First-principles data

compound  symmetry  system  functional  result
HgMg3Se4  P-43m  Tl_Hg center, sublattice concentration 1/4  DFT-PBEsol  net spin magnetic moment per cell 0.926 μ_B; highest spin magnetic moment among all atomic sites 0.169 μ_B
NbRbS3 (1 1 0)  Cmc21  12.2-Å-thick slab  hybrid DFT (HSE06)  theoretical Eg^dir 0.968 eV